Simulation summary

When interstitial Fe near the Si(001)/Si4O5N2 interface (0.2 Å into the Si from interface 2, bonded to 1 N + 4 Si at charge +2, bonded to 1 N + 5 Si at charge -1) is calculated with DFT-HSE06 (remark: one site in one model; one charge is only metastable; includes a wider rearrangement of the stack; not converged with the cell's size), the Fermi level above the amorphous Si4O5N2 VBM at which charge states 0 and -1 have equal formation energy is 4.19 eV and the conduction band minimum of amorphous Si4O5N2 minus the (0/-1) charge transition level is 1.81 eV.